DFT results

## Ba3Ag2Sn2 [#12]
PET-OMat-S (machine-learned potential) results
volume: 37 Å³/atom

## GaAlS3, neutral Ga antisite on the Al site (GaAl) in a sheet, relative to the pure elements, supercell of 20 atoms
DFT (LDA) results
remark: doubtful: it includes the strain energy of another functional's geometry
defect formation energy: 1.5 eV

## MoVS3Te [#156]
TM results
remark: doubtful: it includes the strain energy of another functional's geometry
energy of formation: -0.8 eV/atom

## MgLa2GeO6 [R-3], Cd substituting for La, 1 in 6
DFT (r2SCAN) results
substitution energy: 8.4 eV